Within HSE06 on r²SCAN+rVV10 geometries, a periodic (111) heterostructure of alternating SrTiO3 and BaTiO3 perovskite layers (alternating 1 and 1 cation planes, zero stress) (remark: not checked against measurements) is found to have an E_form from 0.5 perovskite-type SrTiO3 and 0.5 perovskite-type BaTiO3 of 45.2 meV per formula unit.